## an isolated pair of neutral Ge and Mo atoms, lowest electronic state found, spin-unrestricted
scalar-relativistic Hartree-Fock results
remark: unlike r2SCAN's
net number of unpaired electrons at 0.3 Å: 0.00
net number of unpaired electrons at 1.1 Å: 2

## isolated neutral Cr–Sb diatomic system, lowest-energy spin-unrestricted solution found
scalar-relativistic Hartree-Fock results
remark: unlike r2SCAN's
net number of unpaired electrons at 0.45 Å: 1
net number of unpaired electrons at 1 Å: 3
net number of unpaired electrons at 1.1 Å: 3
net number of unpaired electrons at 1.6 Å: 5

## isolated neutral F–K diatomic system, lowest-energy spin-unrestricted solution found
scalar-relativistic Hartree-Fock results
remark: unlike r2SCAN's
net number of unpaired electrons at 0.125 Å: 2
net number of unpaired electrons at 0.15 Å: 2
net number of unpaired electrons at 0.2 Å: 2
net number of unpaired electrons at 0.25 Å: 2
net number of unpaired electrons at 0.3 Å: 2
net number of unpaired electrons at 0.35 Å: 2

## isolated neutral Kr–Pb diatomic system, lowest-energy spin-unrestricted solution found
scalar-relativistic Hartree-Fock results
remark: unlike r2SCAN's
net number of unpaired electrons at 0.4 Å: 4